At the PBEsol level, FeTe (#63) (lattice fixed to that of VTe) shows a net magnetization of 0.00 μB/atom.
At the MACE-MPA-0 (machine-learned potential) level, TaMn4PtC2 (#71) shows a wavenumber of the lowest-lying optical phonon at the Brillouin zone centre (negative if imaginary) of 48.12 cm-1.